Task: estimate the r²SCAN+U result for Ba2U3O11 (space group No. 8) (temperature: 600).
Answer: lattice thermal conductivity along c at 600 K by the Boltzmann equation in r2SCAN+U 1.24 W/(m K)